DFT results

Compound	System	Functional	Remark	Result
gas-phase reaction Hf(CH3O)(MeCp)2(CH3) + cyclo[NHSiH2NHSiH2] → Hf(cyclo[NSiH2NHSiH2])(CH3O)(MeCp)(CH3) + MeCpH	second reactant: a molecular model of a silazane ring of two Si; surface modeled: silicon nitride; MeCpH: 1-methylcyclopentadiene	PW6B95-D3(BJ)//ωB97X-D3(BJ)	not checked against measurements; a structure keeps a stray imaginary mode	reaction enthalpy at 298 K 47.6 kJ/mol
gas-phase ligand-exchange reaction RhCl(CO)2 + Si2H6 → RhH(CO)2 + SiH3SiH2Cl	-	r2SCAN-D4//ωB97X-D3(BJ)	not checked against measurements	reaction enthalpy at 298 K 10.4 kJ/mol
the gas-phase reaction Al(iPr-amd)(CH3)2 → Al(CH3CH(CH3)NC(CH2)NCH(CH3)CH3)(CH3) + CH4	iPr-amd: N,N'-diisopropylacetamidinate	r2SCAN+rVV10//PBE0-D3(BJ)	not checked against measurements	reaction enthalpy at 298 K 142.2 kJ/mol
the gas-phase reaction CH2CHCHCCCH2 → CH2CCCHCCH + H2	-	CCSD(T)//PBE0-D3(BJ)	not checked against measurements	reaction enthalpy at 298 K 185.9 kJ/mol
the gas-phase protolysis TiCl4 + H2O2 → Ti(OOH)Cl3 + HCl	-	ωB97M-V//ωB97X-D3(BJ)	this method missed its lab check on transition metals' reaction enthalpies	reaction enthalpy at 298 K -11.7 kJ/mol; Gibbs energy of reaction at 100 °C and 1 bar -10.4 kJ/mol; Gibbs energy of reaction at 200 °C and 1 bar -10.2 kJ/mol; Gibbs energy of reaction at 300 °C and 1 bar -10.2 kJ/mol; Gibbs energy of reaction at 400 °C and 1 bar -10.3 kJ/mol
the gas-phase insertion Co(tmeda)Cl2 + SiCl2 → Co(SiCl3)(tmeda)Cl	tmeda: tetramethylethylenediamine	PW6B95-D3(BJ)//ωB97X-D3(BJ)	the same calculation in ωB97M-V missed its lab check on transition metals' reaction enthalpies	reaction enthalpy at 298 K -131.3 kJ/mol
the gas-phase oxidative addition Rh(MeCp) + HI → RhH(MeCp)I	-	PW6B95-D3(BJ)//ωB97X-D3(BJ)	the same calculation in ωB97M-V missed its lab check on transition metals' reaction enthalpies	reaction enthalpy at 298 K -232.3 kJ/mol
gas-phase abstraction reaction of WCl6 with SiH3 to give WCl5 and SiH3Cl	-	ωB97M-V//ωB97X-D3(BJ)	this method missed its lab check on transition metals' reaction enthalpies; strong spin-orbit coupling is left out	reaction enthalpy at 298 K -270.7 kJ/mol; Gibbs energy of reaction at 100 °C and 1 bar -279.9 kJ/mol; Gibbs energy of reaction at 200 °C and 1 bar -282.1 kJ/mol; Gibbs energy of reaction at 300 °C and 1 bar -284.2 kJ/mol; Gibbs energy of reaction at 400 °C and 1 bar -286.2 kJ/mol
gas-phase reaction Ta((CH3)3CN)(N(CH3)2)3 → Ta((CH3)3CN)(CH3NCH2)(N(CH3)2) + HN(CH3)2	-	RPBE//PBE0-D3(BJ)	not checked against measurements	reaction enthalpy at 298 K 202.9 kJ/mol
gas-phase reaction CHF3 → CF2 + HF	-	r2SCAN+rVV10//PBE0-D3(BJ)	not checked against measurements	reaction enthalpy at 298 K 252.9 kJ/mol
gas-phase reaction Mo((CH3)3CN)2Cl2 → Mo(CH3C(CH3)N)((CH3)3CN)Cl2 + CH3	-	RPBE//PBE0-D3(BJ)	not checked against measurements	reaction enthalpy at 298 K 208.9 kJ/mol
the gas-phase ligand exchange Ti(CH3)Cl3 + SiH2Cl2 → TiCl4 + SiH2ClCH3	-	r2SCAN-D4//ωB97X-D3(BJ)	not checked against measurements	reaction enthalpy at 298 K -77.1 kJ/mol
the gas-phase reaction Sn(iPr)(NMe2)3 + NH3 → Sn(iPr)(NH2)(NMe2)2 + HNMe2	-	r2SCAN-D4//PBE0-D3(BJ)	not checked against measurements	reaction enthalpy at 298 K 1.5 kJ/mol
gas-phase reaction CH3CH(CH3)NCCH2 → CH3CHCH3 + CH2CN	-	ωB97M(2)//PBE0-D3(BJ)	not checked against measurements	reaction enthalpy at 298 K 230.4 kJ/mol
gas-phase reaction CoCp(cod) + NH3 → Co(NH2)(cod) + CpH	cod: 1,5-cyclooctadiene	PBE0-D3(BJ)	not checked against measurements; a ground state's spin is unsure	reaction enthalpy at 298 K 155.3 kJ/mol; reaction entropy at 298 K and 1 bar 67 J/(mol K)
gas-phase reaction Zr(N(CH3)2)3Cp → Zr(N(CH3)2)2Cp + N(CH3)2	-	RPBE//PBE0-D3(BJ)	not checked against measurements	reaction enthalpy at 298 K 277.6 kJ/mol